DFT results

compound, symmetry, case, theory, remark, result
NbW4, I4/mmm, "(110) surface, 6.7 Å film", PET-OMAD-S (machine-learned potential), -, surface energy 3.28 J/m²
SnGeSb4Te8, C2/m, -, HSE06@PBE, "doubtful: the step to a band edge, which was taken from another method's bands, may not hold here", calculated band gap 0.28 eV